ωB97X-D3(BJ) gives gaseous Se(SiMe3)⁺ (triplet, cation of: (trimethylsilyl)selenium) a Se-Si distance of 2.427 Å.
ωB97X-D3(BJ) predicts that gaseous Se(SiMe3)Cl (name: chloro(trimethylsilyl)selenium) has a Se-Si distance of 2.296 Å, a Se-Cl distance of 2.172 Å and a Cl-Se-Si angle of 95 degrees.